According to r²SCAN, Ba2CaTeO6 (space group Fm-3m) has a vibrational contribution to the free energy at 50 K of 57 meV/atom, a vibrational contribution to the free energy at 100 K of 55 meV/atom, a vibrational contribution to the free energy at 200 K of 42 meV/atom, a vibrational contribution to the free energy at 298 K of 21 meV/atom, a vibrational contribution to the free energy at 600 K of -81 meV/atom and a vibrational contribution to the free energy at 1000 K of -272 meV/atom.
At the r2SCAN+rVV10 level, Te₂TlTm (space group No. 166) shows a vibrational contribution to the free energy at 50 K of 13 meV/atom, a vibrational contribution to the free energy at 100 K of 3 meV/atom, a vibrational contribution to the free energy at 200 K of -32 meV/atom, a vibrational contribution to the free energy at 298 K of -80 meV/atom, a vibrational contribution to the free energy at 600 K of -270 meV/atom and a vibrational contribution to the free energy at 1000 K of -582 meV/atom.
According to r2SCAN+rVV10, SSe₃Sn₂ (space group No. 6) has a vibrational contribution to the free energy at 50 K of 28 meV/atom, a vibrational contribution to the free energy at 100 K of 23 meV/atom, a vibrational contribution to the free energy at 200 K of 2 meV/atom, a vibrational contribution to the free energy at 298 K of -30 meV/atom, a vibrational contribution to the free energy at 600 K of -173 meV/atom and a vibrational contribution to the free energy at 1000 K of -421 meV/atom.
At the r²SCAN level, 4M-FSeY shows a vibrational contribution to the free energy at 50 K of 35 meV/atom, a vibrational contribution to the free energy at 100 K of 31 meV/atom, a vibrational contribution to the free energy at 200 K of 13 meV/atom, a vibrational contribution to the free energy at 298 K of -15 meV/atom, a vibrational contribution to the free energy at 600 K of -144 meV/atom and a vibrational contribution to the free energy at 1000 K of -375 meV/atom.
According to r2SCAN+rVV10, Se₂TbTl (space group No. 166) has a vibrational contribution to the free energy at 50 K of 17 meV/atom, a vibrational contribution to the free energy at 100 K of 9 meV/atom, a vibrational contribution to the free energy at 200 K of -22 meV/atom, a vibrational contribution to the free energy at 298 K of -65 meV/atom, a vibrational contribution to the free energy at 600 K of -241 meV/atom and a vibrational contribution to the free energy at 1000 K of -534 meV/atom.
According to r²SCAN, shandite Co₃S₂Sn₂ has a vibrational contribution to the free energy at 50 K of 39 meV/atom, a vibrational contribution to the free energy at 100 K of 36 meV/atom, a vibrational contribution to the free energy at 200 K of 20 meV/atom, a vibrational contribution to the free energy at 298 K of -6 meV/atom, a vibrational contribution to the free energy at 600 K of -126 meV/atom and a vibrational contribution to the free energy at 1000 K of -345 meV/atom.
At the r²SCAN level, CaCuP4O12 (space group C2/c) shows a vibrational contribution to the free energy at 50 K of 96 meV/atom, a vibrational contribution to the free energy at 100 K of 94 meV/atom, a vibrational contribution to the free energy at 200 K of 86 meV/atom, a vibrational contribution to the free energy at 298 K of 72 meV/atom, a vibrational contribution to the free energy at 600 K of -1 meV/atom and a vibrational contribution to the free energy at 1000 K of -149 meV/atom.
According to r2SCAN+U+rVV10, Cl₈In₂Mn₃ (space group No. 12) has a vibrational contribution to the free energy at 50 K of 24 meV/atom, a vibrational contribution to the free energy at 100 K of 18 meV/atom, a vibrational contribution to the free energy at 200 K of -8 meV/atom, a vibrational contribution to the free energy at 298 K of -44 meV/atom, a vibrational contribution to the free energy at 600 K of -201 meV/atom and a vibrational contribution to the free energy at 1000 K of -467 meV/atom.
At the r²SCAN level, Cr2AlC (space group R3m) shows a vibrational contribution to the free energy at 50 K of 67 meV/atom, a vibrational contribution to the free energy at 100 K of 66 meV/atom, a vibrational contribution to the free energy at 200 K of 59 meV/atom, a vibrational contribution to the free energy at 298 K of 45 meV/atom, a vibrational contribution to the free energy at 600 K of -35 meV/atom and a vibrational contribution to the free energy at 1000 K of -197 meV/atom.
At the r2SCAN+U level, Co₂O₆Te (space group No. 136) shows a vibrational contribution to the free energy at 50 K of 85 meV/atom, a vibrational contribution to the free energy at 100 K of 84 meV/atom, a vibrational contribution to the free energy at 200 K of 79 meV/atom, a vibrational contribution to the free energy at 298 K of 68 meV/atom, a vibrational contribution to the free energy at 600 K of 3 meV/atom and a vibrational contribution to the free energy at 1000 K of -137 meV/atom.
According to r2SCAN+U, CoDyO₃ (space group No. 62) has a vibrational contribution to the free energy at 50 K of 70 meV/atom, a vibrational contribution to the free energy at 100 K of 69 meV/atom, a vibrational contribution to the free energy at 200 K of 61 meV/atom, a vibrational contribution to the free energy at 298 K of 47 meV/atom, a vibrational contribution to the free energy at 600 K of -33 meV/atom and a vibrational contribution to the free energy at 1000 K of -195 meV/atom.
At the r²SCAN level, pyrochlore Ho₂O₇Sn₂ shows a vibrational contribution to the free energy at 50 K of 64 meV/atom, a vibrational contribution to the free energy at 100 K of 62 meV/atom, a vibrational contribution to the free energy at 200 K of 52 meV/atom, a vibrational contribution to the free energy at 298 K of 34 meV/atom, a vibrational contribution to the free energy at 600 K of -57 meV/atom and a vibrational contribution to the free energy at 1000 K of -233 meV/atom.
At the r2SCAN+rVV10 level, BiInSe₃ (space group No. 160) shows a vibrational contribution to the free energy at 50 K of 19 meV/atom, a vibrational contribution to the free energy at 100 K of 12 meV/atom, a vibrational contribution to the free energy at 200 K of -16 meV/atom, a vibrational contribution to the free energy at 298 K of -56 meV/atom, a vibrational contribution to the free energy at 600 K of -223 meV/atom and a vibrational contribution to the free energy at 1000 K of -504 meV/atom.
According to r²SCAN, BH₆N₂Na (space group No. 14) has a vibrational contribution to the free energy at 50 K of 209 meV/atom, a vibrational contribution to the free energy at 100 K of 208 meV/atom, a vibrational contribution to the free energy at 200 K of 202 meV/atom, a vibrational contribution to the free energy at 298 K of 192 meV/atom, a vibrational contribution to the free energy at 600 K of 141 meV/atom and a vibrational contribution to the free energy at 1000 K of 37 meV/atom.
At the r²SCAN level, Cu₆MgO₈ (space group No. 225) shows a vibrational contribution to the free energy at 50 K of 66 meV/atom, a vibrational contribution to the free energy at 100 K of 65 meV/atom, a vibrational contribution to the free energy at 200 K of 57 meV/atom, a vibrational contribution to the free energy at 298 K of 42 meV/atom, a vibrational contribution to the free energy at 600 K of -41 meV/atom and a vibrational contribution to the free energy at 1000 K of -206 meV/atom.
At the r²SCAN level, AsCrFeO₃Sr₂ (space group No. 129) shows a vibrational contribution to the free energy at 50 K of 49 meV/atom, a vibrational contribution to the free energy at 100 K of 46 meV/atom, a vibrational contribution to the free energy at 200 K of 34 meV/atom, a vibrational contribution to the free energy at 298 K of 12 meV/atom, a vibrational contribution to the free energy at 600 K of -95 meV/atom and a vibrational contribution to the free energy at 1000 K of -295 meV/atom.
At the r²SCAN level, Ca3N2 (space group Ia-3) shows a vibrational contribution to the free energy at 50 K of 51 meV/atom, a vibrational contribution to the free energy at 100 K of 49 meV/atom, a vibrational contribution to the free energy at 200 K of 39 meV/atom, a vibrational contribution to the free energy at 298 K of 20 meV/atom, a vibrational contribution to the free energy at 600 K of -77 meV/atom and a vibrational contribution to the free energy at 1000 K of -264 meV/atom.
According to r²SCAN, B₄Ir₅ (space group No. 194) has a vibrational contribution to the free energy at 50 K of 52 meV/atom, a vibrational contribution to the free energy at 100 K of 49 meV/atom, a vibrational contribution to the free energy at 200 K of 35 meV/atom, a vibrational contribution to the free energy at 298 K of 13 meV/atom, a vibrational contribution to the free energy at 600 K of -95 meV/atom and a vibrational contribution to the free energy at 1000 K of -294 meV/atom.
According to r²SCAN, AgAl5S8 (space group F-43m) has a vibrational contribution to the free energy at 50 K of 49 meV/atom, a vibrational contribution to the free energy at 100 K of 47 meV/atom, a vibrational contribution to the free energy at 200 K of 36 meV/atom, a vibrational contribution to the free energy at 298 K of 15 meV/atom, a vibrational contribution to the free energy at 600 K of -87 meV/atom and a vibrational contribution to the free energy at 1000 K of -280 meV/atom.
According to r²SCAN, BiF₆Na (space group No. 148) has a vibrational contribution to the free energy at 50 K of 46 meV/atom, a vibrational contribution to the free energy at 100 K of 42 meV/atom, a vibrational contribution to the free energy at 200 K of 24 meV/atom, a vibrational contribution to the free energy at 298 K of -2 meV/atom, a vibrational contribution to the free energy at 600 K of -123 meV/atom and a vibrational contribution to the free energy at 1000 K of -341 meV/atom.
According to r²SCAN, CoCuPtS₄ (space group No. 74) has a vibrational contribution to the free energy at 50 K of 48 meV/atom, a vibrational contribution to the free energy at 100 K of 46 meV/atom, a vibrational contribution to the free energy at 200 K of 34 meV/atom, a vibrational contribution to the free energy at 298 K of 14 meV/atom, a vibrational contribution to the free energy at 600 K of -89 meV/atom and a vibrational contribution to the free energy at 1000 K of -284 meV/atom.
At the r2SCAN+rVV10 level, AgCdAlTe3 (space group Cm) shows a vibrational contribution to the free energy at 50 K of 22 meV/atom, a vibrational contribution to the free energy at 100 K of 14 meV/atom, a vibrational contribution to the free energy at 200 K of -15 meV/atom, a vibrational contribution to the free energy at 298 K of -55 meV/atom, a vibrational contribution to the free energy at 600 K of -222 meV/atom and a vibrational contribution to the free energy at 1000 K of -502 meV/atom.
At the r2SCAN+rVV10 level, RbI3 (space group Pnma) shows a vibrational contribution to the free energy at 50 K of 9 meV/atom, a vibrational contribution to the free energy at 100 K of -3 meV/atom, a vibrational contribution to the free energy at 200 K of -44 meV/atom, a vibrational contribution to the free energy at 298 K of -96 meV/atom, a vibrational contribution to the free energy at 600 K of -303 meV/atom and a vibrational contribution to the free energy at 1000 K of -638 meV/atom.
At the r²SCAN level, P₅Tl (space group No. 26) shows a vibrational contribution to the free energy at 50 K of 44 meV/atom, a vibrational contribution to the free energy at 100 K of 39 meV/atom, a vibrational contribution to the free energy at 200 K of 21 meV/atom, a vibrational contribution to the free energy at 298 K of -7 meV/atom, a vibrational contribution to the free energy at 600 K of -132 meV/atom and a vibrational contribution to the free energy at 1000 K of -355 meV/atom.
According to r²SCAN, CoFeP (space group No. 62) has a vibrational contribution to the free energy at 50 K of 51 meV/atom, a vibrational contribution to the free energy at 100 K of 50 meV/atom, a vibrational contribution to the free energy at 200 K of 40 meV/atom, a vibrational contribution to the free energy at 298 K of 22 meV/atom, a vibrational contribution to the free energy at 600 K of -75 meV/atom and a vibrational contribution to the free energy at 1000 K of -260 meV/atom.
At the r2SCAN+rVV10 level, P₆Sr₃UY₂ (space group No. 12) shows a vibrational contribution to the free energy at 50 K of 34 meV/atom, a vibrational contribution to the free energy at 100 K of 31 meV/atom, a vibrational contribution to the free energy at 200 K of 14 meV/atom, a vibrational contribution to the free energy at 298 K of -13 meV/atom, a vibrational contribution to the free energy at 600 K of -139 meV/atom and a vibrational contribution to the free energy at 1000 K of -366 meV/atom.
According to r²SCAN, half-Heusler NbRuSb has a vibrational contribution to the free energy at 50 K of 34 meV/atom, a vibrational contribution to the free energy at 100 K of 31 meV/atom, a vibrational contribution to the free energy at 200 K of 15 meV/atom, a vibrational contribution to the free energy at 298 K of -12 meV/atom, a vibrational contribution to the free energy at 600 K of -137 meV/atom and a vibrational contribution to the free energy at 1000 K of -361 meV/atom.
According to r²SCAN, KO₈V₃ (space group No. 11) has a vibrational contribution to the free energy at 50 K of 74 meV/atom, a vibrational contribution to the free energy at 100 K of 72 meV/atom, a vibrational contribution to the free energy at 200 K of 62 meV/atom, a vibrational contribution to the free energy at 298 K of 45 meV/atom, a vibrational contribution to the free energy at 600 K of -42 meV/atom and a vibrational contribution to the free energy at 1000 K of -210 meV/atom.
According to r2SCAN+U, AlLa₂O₆V (space group No. 14) has a vibrational contribution to the free energy at 50 K of 65 meV/atom, a vibrational contribution to the free energy at 100 K of 63 meV/atom, a vibrational contribution to the free energy at 200 K of 54 meV/atom, a vibrational contribution to the free energy at 298 K of 38 meV/atom, a vibrational contribution to the free energy at 600 K of -49 meV/atom and a vibrational contribution to the free energy at 1000 K of -220 meV/atom.
According to r²SCAN, YAM (Al₂O₉Y₄) has a vibrational contribution to the free energy at 50 K of 70 meV/atom, a vibrational contribution to the free energy at 100 K of 69 meV/atom, a vibrational contribution to the free energy at 200 K of 60 meV/atom, a vibrational contribution to the free energy at 298 K of 45 meV/atom, a vibrational contribution to the free energy at 600 K of -38 meV/atom and a vibrational contribution to the free energy at 1000 K of -203 meV/atom.
According to r2SCAN+rVV10, CsSe₄Y (space group No. 125) has a vibrational contribution to the free energy at 50 K of 22 meV/atom, a vibrational contribution to the free energy at 100 K of 16 meV/atom, a vibrational contribution to the free energy at 200 K of -11 meV/atom, a vibrational contribution to the free energy at 298 K of -48 meV/atom, a vibrational contribution to the free energy at 600 K of -208 meV/atom and a vibrational contribution to the free energy at 1000 K of -479 meV/atom.
At the r²SCAN level, P₅Sc (space group No. 11) shows a vibrational contribution to the free energy at 50 K of 53 meV/atom, a vibrational contribution to the free energy at 100 K of 52 meV/atom, a vibrational contribution to the free energy at 200 K of 42 meV/atom, a vibrational contribution to the free energy at 298 K of 23 meV/atom, a vibrational contribution to the free energy at 600 K of -73 meV/atom and a vibrational contribution to the free energy at 1000 K of -258 meV/atom.